Simulation summary

r2SCAN+rVV10 gives Ag2S in P4/nmm a density of states effective mass for electrons of 0.24 m_e, a conduction-band effective DOS at room temperature of 3e+18 cm^-3, a ΔE to next CB of 1.04 eV, a mh* of 0.43 m_e, a DOS effective mass m*_DOS (holes) of 0.75 m_e and a valence band effective density of states Nv at room temperature of 1.6e+19 cm^-3. Experiment gives Ag2S (α, monoclinic, P21/c) a hole mass of 7.8 m_e (density-of-states).
r2SCAN with spin–orbit coupling gives Cs3RbCd2H8 in P-3m1 a r²SCAN bandgap including SOC of 3.98 eV.
r2SCAN predicts that Y3IrIn5 in P-62m has an Y 4d contribution to N(EF) in states per eV per Y atom of 0.44, an Ir 5d contribution to N(EF) in states per eV per Ir atom of 0.23, an In 5s contribution to N(EF) in states per eV per In atom of 0.023 and an In 5p contribution to N(EF) in states per eV per In atom of 0.22.
r2SCAN predicts that tetragonal Nb5Ru10ZnB4 in P4/m has a number of electrons in occupied 4d states per Nb atom of 4.0, a mean energy of the filled niobium 4d states measured from the Fermi level of -2.91 eV, a number of electrons in occupied 4d states per Ru atom of 7.3, a mean energy of the filled ruthenium 4d states measured from the Fermi level of -2.97 eV, a number of electrons in occupied 3d states per Zn atom of 9.9 and a mean energy of the filled zinc 3d states measured from the Fermi level of -6.97 eV.
r2SCAN predicts that Gd3GaS6 in Cmc21 has a mean atomic volume of 23.5 Å3/atom.
r2SCAN gives tetragonal Sr2Mg4Au3Zn in P-4m2 an electronic DOS at the Fermi energy of 0.49 per eV per atom.
r2SCAN predicts that Mg2Ir5B2P in P4/mbm has a lightness (L*) of 73, a CIE 1976 a* coordinate of 0.00, a CIE b* of -2 and a C* value in CIELAB color space of 2.
r2SCAN+rVV10 predicts that PtF5 in C2/c has a calculated energy gap of 0.57 eV.
HSE06 gives monoclinic Ba2SnAsP in P2_1/m a calculated energy gap of 0.44 eV.
r2SCAN predicts that monoclinic SrNbSi2O7 in C2 has a K/μ of 2.25, a speed of longitudinal sound waves of 7.41 km s⁻¹, a S-wave velocity VS of 3.92 km s⁻¹, a vm of 4.38 km s⁻¹, a Debye temperature of 560 K and a κph,min of 1.6 W m-1 K-1.
HSE06 predicts that MgHfMoO6 in P42nm has a calculated minimum direct band gap of 3.08 eV, a calculated band gap with SOC of 3.08 eV and a calculated min. direct gap (incl. SOC) of 3.08 eV.
r2SCAN gives monoclinic ZnGa4Al in C2/c an electric field gradient Vzz at Zn of 3.37 ×10²¹ V/m², a Zn quadrupolar asymmetry parameter ηQ of 0.41, a Zn NQCC (absolute value) of 9.96 MHz, a highest-frequency Zn NQR line of 2.89 MHz, an electric field gradient Vzz at Al of -0.86 ×10²¹ V/m² and an Al quadrupolar asymmetry parameter ηQ of 0.49.
r2SCAN predicts that orthorhombic Sc2MgMo in Pmmm has a mean atomic volume of 21.2 Å3/atom.
r2SCAN gives hexagonal MnCoGe in P-62m an elastic modulus c11 of 295 GPa, an elastic modulus c12 of 127 GPa, an elastic modulus c13 of 81.2 GPa, an elastic modulus c33 of 170 GPa and an elastic modulus c44 of 83.8 GPa.
r2SCAN gives Fr2OsO2F4 in C2/m a splitting of the top two valence bands of 2.21 eV.
r2SCAN gives hexagonal BaSrNi4Sn2 in P-6m2 a free-carrier plasma energy without interband screening of 4.75 eV, a lowest principal unscreened plasma frequency of 1.09 eV, a lowest plasmon frequency of 11.05 eV, a percentage of solar radiation absorbed by an opaque slab of 46 %, a VLT (10 nm film) of 36 % and a width of the hyperbolic region of 0.53 eV.
r2SCAN predicts that monoclinic Rb2Na2CmO4 in C2/m has an effective electron mass at 21° to the ab-plane normal of 2.4 m_e, an effective electron mass m*e (∥ [10−1]) of 13 m_e and a me* along b of 25 m_e.
r2SCAN gives tetragonal Ca2Au3GaGe4 in P-4m2 a lightness (L*) of 78, a CIE 1976 a* coordinate of 2, a CIE b* of 2 and a C* value in CIELAB color space of 2.
r2SCAN gives tetragonal Sr2ZnIn in P4/mmm an average Bader charge of Sr of 1.27 e, an average Bader charge of Zn of -1.04 e and an average Bader charge of In of -1.49 e.
HSE06 gives monoclinic Rb2K3IO6 in C2/m a calculated minimum direct band gap of 3.59 eV, a calculated band gap with SOC of 3.56 eV and a calculated min. direct gap (incl. SOC) of 3.60 eV.
r2SCAN+rVV10 gives monoclinic AsP in C2/m a K/μ of 1.23, a speed of longitudinal sound waves of 3.92 km s⁻¹, a S-wave velocity VS of 2.45 km s⁻¹, a vm of 2.70 km s⁻¹, a Debye temperature of 280 K and a κph,min of 0.60 W m-1 K-1.
r2SCAN+rVV10 predicts that monoclinic C16H10Cl2N2O4 in P2_1/c has an average Bader charge of C of 0.37 e, an average Bader charge of H of 0.22 e, an average Bader charge of O of -1.21 e, an average Bader charge of N of -1.38 e and an average Bader charge of Cl of -0.28 e.
r2SCAN gives orthorhombic LaGa2Al in Cmcm a Ga NQCC (absolute value) of 6.81 MHz, a highest-frequency Ga NQR line of 3.48 MHz, an electric field gradient Vzz at Al of -0.25 ×10²¹ V/m², an Al quadrupolar asymmetry parameter ηQ of 0.93, an Al NQCC (absolute value) of 0.888 MHz and a highest-frequency Al NQR line of 0.238 MHz.
r2SCAN gives CuIn4SbS8 in R3m a number of electrons in occupied 3d states per Cu atom of 9.8, a mean energy of the filled copper 3d states measured from the Fermi level of -1.60 eV, a number of electrons in occupied 5s states per In atom of 0.9, a mean energy of the filled indium 5s states measured from the Fermi level of -7.09 eV, a number of electrons in occupied 5p states per In atom of 1.5 and a number of electrons in occupied 5s states per Sb atom of 1.9.